Calculated properties

With PBEsol on HSE06 geometries, we obtain for the hafnium-hafnium pair (Hf_La–Hf_La) in A-type La2O3 (charge +1, spin 1/2, about C1 symmetry, nucleus: La with 7 O at 2.38 to 3.04 Å, 3.48 Å from the atom with the most spin, mean of 2 alike) (remark: this charge is never the stable one; the isotropic part lacks core polarization) an isotropic hyperfine constant a_iso of ¹³⁹La of 35.8 MHz and an axial component T of the ¹³⁹La A-tensor (A∥ = a_iso + 2T) of 6.20 MHz.
With r²SCAN, we obtain for Al on Ti's site next to interstitial H in tetragonal SrTiO3 (I4/mcm) (charge 0, C1 but nearly Cs symmetry, local vibrational mode: the 2nd highest of 3, a bend or wag of H across its bond to O) (remark: the perfect host has unstable modes in r2SCAN) a mode frequency (harmonic) of 974 cm-1.
Calculations on an O vacancy near the interface of amorphous Al2O3 on monolayer MoS2 (4.4 Å into the amorphous Al2O3 from interface 1, at a site bonded to 3 Al) with HISS (remark: one site in one model; one charge is only metastable; includes a wider rearrangement of the stack; not converged with the cell's size; a lower structure may be missing; the same calculation in HSE06 missed its lab check) yield a CTL (+2/+1) referenced to the VBM of single-layer MoS2 of 3.05 eV and a CTL (+2/0) referenced to the VBM of single-layer MoS2 of 2.87 eV.
Calculations on one He atom in silicon-rich hydrogenated amorphous silicon nitride (SiN:H) with 13% H (modelled as Si52N56H16) (at one cell's bottleneck, in a ring of 9 Si and 5 N atoms, centred 1.33 Å from the nearest atom of the undisturbed glass, closest contact He to H 1.87 Å, at the transition state) with r2SCAN+rVV10 (remark: the glass is a bond-switching model) yield a maximum guest harmonic frequency in the frozen-host approximation of 660 cm-1 and an ω_harm of the guest (2nd highest mode, fixed host) of 350 cm-1.
Calculations on H interstitial in amorphous In-Hf-O (In:Hf = 5:1) (site-averaged, Fermi level at the conduction band minimum (n-type limit), ½H2 reference) with r²SCAN (remark: a learned potential made the glass; not checked against measurements; some of its traps are shallow in r2SCAN, and may ionise in a larger cell) yield a ΔEf (charge -1) of 0.86 eV.
Calculations on an N atom (bonded to 2 C and Ta, and to Si of the surface; one of 2 alike) of intact adsorbed Ta(NtBu)(NEt2)3 on pristine p(2×2)-reconstructed Si(100) with buckled dimers (areal coverage of 0.42 per square nanometer) with HSE06 ΔSCF on r2SCAN+rVV10 geometries (remark: its lab check passed, but had no case like this; at best metastable, as a reacted form is lower) yield a N 1s core ionization energy (relative to the vacuum level of the surface with no adsorbate, calibrated using one experimental peak) of 404.15 eV.
Calculations on an In atom (bonded to 5 O at 2.11 to 2.22 Å) in amorphous In-Ga-Zn oxide (In:Ga:Zn = 1:4:1) (defect-free, quenched sample 7) with r²SCAN (remark: such values missed their lab check, which had only other elements; a learned potential made the glass) yield a ¹¹⁵In quadrupolar coupling constant C_Q of 265 MHz and an EFG tensor asymmetry of 0.40.
With HSE06, we obtain for the aluminum-vacancy pair (Al_Y–V_O) in cubic Y2O3 (Ia-3, cubic) (ground-state configuration in each charge state) (remark: its two charges lie on unlike sites or axes; not checked against measurements) a transition level ε(+1/0) measured from the VBM of 4.47 eV, a pressure coefficient of the energy separation from the VBM up to the (+1/0) level of 37 meV/GPa and a pressure dependence of the (+1/0) level depth below EC, d(EC − ET)/dP of -8 meV/GPa.
Calculations on Co-doped Rh(111)/bcc Ta(110) coincidence interface (area per solute 0.75 nm², surface cell ratio 6:5, relative rotation 19.5°, residual Ta strain -0.4% / -2.4%) with r²SCAN (remark: this method missed its lab check; an idealized interface, with no sites tried inside the Ta; the host has moments that may be an artifact; the conductor would break within itself first) yield a Rice-Wang change in cleavage work per impurity atom (negative when embrittling), impurity left on the Rh side of the cleaved interface of -0.21 eV and an areal change in interface separation energy caused by the solute, solute left on the Rh surface of -0.04 J/m².
With rev-vdW-DF2, we obtain for the elementary step SiH2I2(ads) → SiH2I(ads) + I(ads) on CO-precovered (5.7 nm⁻²) δ-Ni2Si(100) with Ni termination, indexed in the b < a < c setting (1.05 nm² of surface per periodic cell) (remark: this method missed its lab check on clean surfaces' barriers; the layer rearranges into a higher form than its reference, and a lower one may exist; it may split as it lands) an activation energy from the adsorbed reactant of 0.51 eV.
Calculations on Co(CO)3(NO)* → Co(CO)2(NO)* + CO* on the Co/Si-terminated CoSi(100) surface with 20.5 preadsorbed Co atoms/nm² (1.17 nm² of surface per periodic cell) with harmonic transition-state theory on rev-vdW-DF2 (remark: this method missed its lab check on clean surfaces' barriers; may be too fast, as any rise to the separated fragments isn't counted) yield a base-10 logarithm of the reactive sticking coefficient at 300 °C of 0.0.
Calculations on an O atom (bonded to C, and to Zn of the surface; accepting an H bond from O) of intact adsorbed CO on hydroxyl-covered wurtzite-type ZnO(0001) bearing 5.6 bridge-bonded OH groups per square nanometer (areal coverage of 0.92 per square nanometer) with r2SCAN on r2SCAN+rVV10 geometries (remark: the slab has an unscreened polarization field; a bond of the surface opens) yield a Bader atomic charge q(O) in the electronic ground state of -1.26 e, a Bader charge on core-ionised O, counting the hole's positive charge of -0.75 e and a Bader electrons gained by the adsorbate upon core-hole creation (overestimates the charge transfer) of 0.52.
With PBEsol on HSE06 geometries, we obtain for the nitrogen-zirconium pair (N_O–Zr_Al) in alpha-Al2O3 (R-3c, rhombohedral) (charge +1, spin 1/2, about C1 symmetry, nucleus: Zr with 5 O at 1.97 to 2.17 Å and 1 N at 2.18 Å, part of the defect, 2.18 Å from the atom with the most spin) a quadrupolar coupling constant of ⁹¹Zr of -38.8 MHz and an atomic spin population (Voronoi partitioning) of 0.016 electrons.
Calculations on an O atom (neighbours Ga at 1.86 Å (which has 4 O), In at 2.05 Å (5 O), Ga at 2.23 Å (5 O)) in amorphous In-Ga-Zn oxide (In:Ga:Zn = 2:3:1) (defect-free, quenched sample 6, 1 eV broadening, energy scale calibrated to ZnO's measured peak) with LAK with a full core hole on r2SCAN geometries (remark: such values missed their lab check; a learned potential made the glass) yield an onset energy of the oxygen K-edge NEXAFS spectrum at the 0.25 Mb level of 531.69 eV, an E_centroid (O K-edge XAS, 528–548 eV) of 538.16 eV, an energy of the 1st of 4 peaks in the oxygen K-edge X-ray absorption spectrum of 533.9 eV, a hν at the 2nd of 4 O K-edge absorption maxima of 536.2 eV, an energy of the 3rd of 4 peaks in the O K-edge XAS spectrum of 542.4 eV and an O K-edge XANES peak energy (peak 4 of 4) of 545.0 eV.
With r2SCAN+rVV10, we obtain for the reaction C=C + HBr → C(Br)-CH of one molecule with one C=C bond in a-C:H (36 at.% H, C96H54) (at one 1.37 Å bond picked for a low product, with the attacked C bonded to 1 H and 2 C, and the double bond's other C to 3 C at angles of 108° and 127° to the bond) (remark: the glass is a bond-switching model; other bonds change too; the molecule is no longer intact at the start) a ΔE_ZPE (free gas + empty glass → pre-reactive complex) of 0.14 eV.
Calculations on a Mo atom (bonded to 6 F, and to O of the surface) of intact adsorbed MoF6 on clean (111) facet of bixbyite-structured In2O3 (areal coverage of 0.56 per square nanometer) with HSE06 ΔSCF on r2SCAN+rVV10 geometries (remark: its lab check passed, but had no case like this; partly dissociated, with a bond stretched by over 18%; its calibration, in a metal, may not carry over; at best metastable, as a reacted form is lower; a bond of the surface opens; less sure, as electrons probably drifted into a level that the hole pulls down; functionals disagree widely; less sure for a transition metal in a compound) yield a Mo 3d5/2 core ionization energy (relative to the vacuum level of the surface with no adsorbate, calibrated using one experimental peak) of 240.22 eV.
Calculations on the reaction C2H5* + H* → C2H6(g) (recombinative desorption) at two bonded surface atoms (Al-C2H5 and Sb-H) on otherwise clean AlSb(110) (1.61 nm² cell) with HSE06-D3(BJ)//r2SCAN+rVV10 (remark: r2SCAN+rVV10 missed its lab check on barriers) yield a forward activation energy of 1.21 eV and an Ea,rev (from adsorbed products) of 1.58 eV.
Calculations on the reaction Ni(tmeda)Cl2* → Ni(CH3N(CH3)CH2CHN(CH3)CH3)Cl2* + H* on Al-terminated NiAl(100) (tmeda: tetramethylethylenediamine) with r2SCAN+rVV10//rev-vdW-DF2 (remark: the same calculation in rev-vdW-DF2 missed its lab check; may be bound too weakly, as this method favours another spin; the barrier may be far too high, as the path may not begin at the reactant's lowest pose; it probably has a faster way to split) yield an activation energy from the adsorbed reactant of 1.66 eV and a saddle-point energy with respect to the gaseous reactant of -3.19 eV.
With CCSD(T)//ωB97X-D3(BJ), we obtain for gaseous SiF(OMe)3 (name: fluorotrimethoxysilane) (remark: not checked against measurements) a first vertical ionization energy of 11.23 eV and an adiabatic ionization energy (AIE) of 10.20 eV.
Calculations on the reaction Co(tmeda)Cl2* → Co(CH3N(CH3)CH2CHN(CH3)CH3)Cl2* + H* on Si-terminated CoSi2(111) precovered with 8.1 H per nm² (1.49 nm² cell, tmeda: tetramethylethylenediamine) with r2SCAN+rVV10//rev-vdW-DF2 (remark: the same calculation in rev-vdW-DF2 missed its lab check on clean surfaces' barriers; an adsorbed state may be short-lived; it may split as it lands; the layer has a lower arrangement that the search missed; the barrier may be too low, as DFT didn't follow the whole path) yield an activation energy from the adsorbed reactant of 2.07 eV.
Calculations on the reaction Si-N + HBr → Si-Br + H-N of one molecule with one Si-N bond in a-Si4O5N2 (one site selected as typical, initial bond length 1.73 Å, attacked Si linked to 3 O and 1 N, leaving-group N to 3 Si at 111° and 117° to the bond being broken) with r2SCAN+rVV10 (remark: a learned potential made the glass) yield a ΔE_ZPE (free gas + empty glass → pre-reactive complex) of 0.05 eV.
Calculations on CHCCCHCCO adsorbed on Ir(100) with rev-vdW-DF2 (remark: this method missed its lab check) yield a formation energy (gas-phase references: CH4, H2O, H2) of 6.28 eV.
With HSE06, we obtain for antimony at the hafnium position in hafnon (HfSiO4) (spin magnetic moments of 0 and 1 μB in charge states +1 and 0, respectively) (remark: one charge is never the lowest (negative U)) a generalized coordinate change ΔQ, charge states +1/0 of 1.78 amu^½ Å and a largest atom displacement on changing charge state, +1/0 of 0.11 Å.
Calculations on Fe substituting for Ga, with H added, near the a-HfO2/a-InGaZnO4 interface (z = 2.9 Å into amorphous InGaZnO4, with z = 0 at interface 1) with HSE06 (remark: one site in one model; not checked against measurements) yield a hydrogen binding energy (positive when bound, relative to the free atom) for a charge-conserving reaction at q = +1 of 4.42 eV, a hydrogen binding energy (positive when bound, relative to the free atom) for a charge-conserving reaction at q = 0 of 2.83 eV, an Eb(H) at EF = EV of a-InGaZnO4 (vs. free H atom, Eb > 0 means bound) of 5.17 eV, a H binding energy with EF at midgap of a-InGaZnO4 (free-atom reference, positive = bound) of 4.39 eV and a binding energy of H relative to a free H atom (positive if bound), Fermi level at the CBM of amorphous InGaZnO4 of 3.08 eV.